anion-site S-doped (2.08%) layered hexagonal Zn0.67Mg0.33O, constrained flat, fully relaxed, single Zn32Mg16O47S SQS by LDA (remark: not checked against measurements) -> energy relative to the wurtzite-type (B4) structure 66.1 meV per formula unit
monoclinic HfO2 [P2_1/c], (S_O + Lu_Hf) complex, charge -1, on the O site with 3 Hf at 2.04 to 2.14 Å, atom: S with 4 Hf at 2.37 to 3.16 Å, 1 Lu at 2.63 Å and 8 O at 2.66 to 3.00 Å, part of the defect by r²SCAN -> net Bader charge on S in the ground state -1.16 e
molybdenum interstitial in amorphous ZrO2, q = 0, mean over supercells by r2SCAN+rVV10 on r2SCAN geometries (remark: not checked against measurements; a learned potential made the glass; an electronic state is unsure) -> activation barrier for moving 10 Å from the ground-state site 3.35 eV
bare buckled-dimer Si(100)-p(2×2) surface, band of the antisymmetric C-H stretch of CH3 bonded to N (mixed with the C-H stretch of CH3 bonded to N; the lower in wavenumber of 2 such; 2 modes per cell) at the reacting site after the step HfCp(NMe2)3 → Hf(C5H5)(NMe2)2* + NMe2*, lateral cell size 1.2 nm² by PBEsol (remark: the product may have lower forms) -> intensity-weighted mean harmonic frequency 2916 cm^-1
SiHI(ads) → SiI(ads) + H(ads) on HfSi(210) (Si termination, b < c < a setting) by harmonic transition-state theory on optB88-vdW//rev-vdW-DF2 (remark: the same calculation in rev-vdW-DF2 missed its lab check on barriers) -> log10 k_fwd (s⁻¹) at 200 °C 8.5, log10 k_fwd (s⁻¹) at 300 °C 9.4, log10 k_fwd (s⁻¹) at 400 °C 10.0, base-10 logarithm of the per-site reverse rate constant in s⁻¹ at 300 °C and unit coverages 11.2
acidic Si–O hydrolysis (cluster: Si(OH)F2-OSiH3, model for: SiO2, etchant: aq. H3O⁺), 4 additional explicit water molecules, 1 M etchant, associative mechanism by LC-ωPBE-D3(BJ)/SMD//B3LYP-D4 (remark: this method missed its lab check; the change with temperature is unreliable; probably too high, as the hydronium must stay beside the bond) -> log10 k (Eyring, per bond, k in s⁻¹, 80 °C, 1 M etchant) 1.8, log10 k (Eyring, per bond, k in s⁻¹, 160 °C, 1 M etchant) 2.0
amorphous ternary oxide containing indium and gallium in a mole ratio of 1 to 5, Ga atom (bonded to 4 O; 3.92 Å from the defect) at an O vacancy with one H 3.2 Å away (charge -1; as H on metal; the missing O was bonded to 3 Ga; the metals nearest to the vacant site are Ga at 1.6 Å, In at 1.8 Å, Ga at 2.1 Å, Ga at 3.1 Å and Ga at 3.4 Å) by r²SCAN (remark: not checked against measurements; a learned potential made the glass; metals trap two of the electrons, and in HSE06 such forms are almost never as stable as charge +1; without the cell's charged background, about 0.2 eV higher per unit of positive charge; with the core hole its sign may differ) -> initial-state chemical shift of the Ga 1s binding energy from its mean in the defect-free film 0.05 eV, defect-induced initial-state shift in the Ga 1s binding energy of the same atom 0.10 eV
one adsorbed Os atom on an Ru(10-10) substrate by r2SCAN+rVV10 (remark: this method missed its lab check on barriers; the program warned about an electronic state; functionals disagree on its spin; the slab's magnetism may be an artefact) -> adatom–surface atom exchange barrier, Eex 1.578 eV
diffusion of the pair of substitutional Cu and a vacancy on Ni sites in bulk CsCl-type NiAl by PBEsol (remark: not checked against measurements) -> Em 2.67 eV
InGaZnO4 [P2/m], N on O's site next to a vacancy of Zn, with its cations ordered, on the O site with 2 Ga + 2 Zn neighbours at a mean 2.03 Å, net spin 0 μB at charge -1 and 1 μB at charge -2, in a metastable form at charge -1 by DD-r2SCAN (remark: one charge is never the lowest (negative U); a lower electronic state was found; such barriers missed their lab check, and real ones can be far lower) -> classical electron trapping barrier from configuration-coordinate potential energy curves, defect charge -1 before capture 1.02 eV, Marcus barrier for electron capture in charge state -1 1.37 eV, classical hole-capture energy barrier from the crossing of the configuration-coordinate curves, initial charge -2 0.04 eV, ΔEb for h⁺ capture (Marcus), initial charge state -2 0.02 eV
an adlayer of C2H5 on Al/Cu-terminated η2-CuAl(001) (axes b < c < a), 1.23 nm² cell by rev-vdW-DF2 (remark: the surface itself rearranges; a forced packing, past saturation) -> surface work function at 8.9 adsorbates/nm² 4.37 eV, q_Bader per adsorbate (average, 8.9 nm⁻²) -0.66 e
hexagonal GaN, (S_N + Fe_Ga) complex, charge 0, spin 2, about Cs symmetry, nucleus: Ga with 4 N at 1.91 to 1.97 Å, 3.15 Å from the atom with the most spin, mean of 2 alike by r2SCAN on HSE06 geometries (remark: the isotropic part lacks core polarization; in a test radical the isotropic part was over 25% off the all-electron value) -> A_iso(⁶⁹Ga) 17.3 MHz, dipolar hyperfine coupling T(⁶⁹Ga) (A∥ = A_iso + 2T) 0.96 MHz
Ni2Si [Pnma], free-standing 1.05 nm thick (001) film, 18 atomic layers, both faces Ni-terminated and cut 0.64 Å above the next Si layer, 300 K, current along [010] by r²SCAN (remark: not checked against measurements) -> width-normalized ballistic conductance at ΔEF = -0.2 eV 6.33 G₀/nm, width-normalized ballistic conductance at ΔEF = -0.1 eV 7.89 G₀/nm, width-normalized ballistic conductance at ΔEF = +0.1 eV 8.00 G₀/nm, width-normalized ballistic conductance at ΔEF = +0.2 eV 9.72 G₀/nm
zinc-blende GaP [F-43m], point defect Zr_Ga, lowest-energy configuration for each charge state by HSE06 (remark: not checked against measurements) -> lowest eigenvalue of the elastic dipole tensor in charge state 0 (positive for lattice expansion) 6.1 eV, P2 (q = 0), elastic dipole tensor eigenvalue with P1 ≤ P2 ≤ P3 (positive for expansion) 6.1 eV, P1 in the 0 charge state (elastic dipole principal values ordered P1 ≥ P2 ≥ P3, positive for dilatation of the crystal) 8.8 eV
amorphous In-Zn oxide (In:Zn = 2:1), hydroxyl's H at interstitial H (charge +1) by r²SCAN (remark: such values missed their lab check, which had only other elements; a learned potential made the glass; some sites aren't minima in HSE06; some sites include a lasting rearrangement of the glass) -> mean ²H abs(C_Q), 10 sites whose O is bonded to 3 In 0.241 MHz, mean magnitude of the ²H quadrupolar coupling constant C_Q over the 3 sites whose O is bonded to 1 In and 1 Zn 0.266 MHz, mean magnitude of the ²H quadrupolar coupling constant C_Q over the 4 sites whose O is bonded to 1 In and 2 Zn 0.244 MHz
rutile SnO2 [P42/mnm], In on Sn's site next to N on O's site, charge +3, spin 1/2, about C1 symmetry, nucleus: N with 2 O at 1.34 to 1.36 Å and 1 In at 2.29 Å, part of the defect and with the most spin by r2SCAN on HSE06 geometries -> ¹⁴N nuclear quadrupole coupling constant 4.93 MHz, ∫(ρ↑ − ρ↓) dV over the atom's Voronoi cell 0.586 electrons
the fourth transition state in the aqueous cleavage of the Si-N bond of Si(SiH3)2(NH2)-NHSiH3 (a cluster model of silicon-rich nitride) by OH⁻, 3 further explicit waters, etchant at 1 mol/L, associative path; at this point: H transfer by B3LYP-D4/C-PCM -> r(Si–N_leaving) 1.934 Å, magnitude of the imaginary frequency ν‡ 952 cm^-1
5-layer stack of H-MoTe2 in AbA BcB CaC AbA CaC stacking, stacking sequence read from the bottom up, capital letters denote anions by r2SCAN+rVV10 (remark: not checked against measurements) -> average electrostatic potential at the atoms of layer 2 relative to those of layer 1 (layers numbered from the bottom) -45.2 mV, Δne transferred upwards from layer 1 to layer 2 1.45 ×10¹² cm⁻², average electrostatic potential at the atoms of layer 3 relative to those of layer 2 (layers numbered from the bottom) -53.7 mV, Δne transferred upwards from layer 2 to layer 3 1.59 ×10¹² cm⁻², average electrostatic potential at the atoms of layer 4 relative to those of layer 3 (layers numbered from the bottom) -50.6 mV, Δne transferred upwards from layer 3 to layer 4 1.57 ×10¹² cm⁻²
gaseous IrCp2, name: bis(cyclopentadienyl)iridium by G0W0@ωB97X-D3(BJ)//ωB97X-D3(BJ) (remark: not checked against measurements) -> binding energy of the occupied level numbered 13 from the HOMO, degenerate sets counted once 12.8 eV, binding energy of the occupied level numbered 14 from the HOMO, degenerate sets counted once 13.0 eV, binding energy of the occupied level numbered 15 from the HOMO, degenerate sets counted once 13.7 eV, binding energy of the occupied level numbered 16 from the HOMO, degenerate sets counted once 13.9 eV, binding energy of the occupied level numbered 17 from the HOMO, degenerate sets counted once 14.1 eV, binding energy of the occupied level numbered 18 from the HOMO, degenerate sets counted once 17.5 eV
monoclinic Ga2O3, point defect Cl_O, charge +1, at a 3-fold site of O, Cs symmetry, atom: the defect's Cl, with 3 Ga and 2 O as neighbours by RPBE at r2SCAN's lattice -> ωE (stiffest axis, all other atoms clamped) 335 cm^-1
F-substituted rutile GeO2 (P42/mnm) ([F] = 2.2×10²¹ cm⁻³, 3.12% of O sites), without spin-orbit coupling, periodic arrangement of neutral dopant atoms, undoped bulk r2SCAN cell dimensions by LAK on r2SCAN geometries (remark: the same calculation in HSE06 missed its lab check) -> Fermi level relative to the valence band maximum 4.289 eV, energy upshift ΔE of the fundamental absorption edge 1.725 eV, optical (conductivity) effective mass of electrons 0.556 m0, intraband plasma frequency 2.36 eV
gaseous MnCp(CO)2(CNMe), name: dicarbonyl(cyclopentadienyl)(methyl isocyanide)manganese by binary-encounter-Bethe (BEB) theory on Hartree-Fock orbitals with an ωB97M-V threshold (remark: not checked against measurements; its ionization threshold is unsure) -> total electron impact ionisation cross-section at 50 eV 22.7 Å², total electron impact ionisation cross-section at 70 eV 24.9 Å², total electron impact ionisation cross-section at 100 eV 25.1 Å², total electron impact ionisation cross-section at 200 eV 21.0 Å², total electron impact ionisation cross-section at 500 eV 12.9 Å², total electron impact ionisation cross-section at 1000 eV 7.99 Å²
Cu-Al compound Cu2Al3 [P-3m1] by r²SCAN (remark: not checked against measurements) -> bulk ballistic conductance per unit area along [0001] at 300 K 0.532 ×10¹⁵ S/m²
CdTe (F-43m) with Li on 6.25% of the Cd sites (9.0×10²⁰ cm⁻³), periodic array of neutral dopants, at the undoped r2SCAN+rVV10 lattice, no spin-orbit coupling by TASK on r2SCAN geometries (remark: not checked against measurements) -> impurity scattering potential for holes (rms matrix element times cell volume) at q = 0.68 Å⁻¹ and 0.19 eV from the valence band edge 23 eV Å³